layered Li2MnO3 in #12, -3% (001) biaxial strain by DFT-LDA → d_max from O to its first coordination shell 2.052 Å, out-of-plane strain normal to (001) 1.447 %
Hf2TaGeO8 in #25 by GGA-PBEsol → d_max from O to its first coordination shell 2.646 Å
NbRuO4 in #65 by r²SCAN → d_max from O to its first coordination shell 2.031 Å
RuW2NbO8 in #65, +3% strain applied along the [001] axis by GGA-PBEsol → d_max from O to its first coordination shell 2.086 Å, strain averaged over the two transverse directions -0.926 %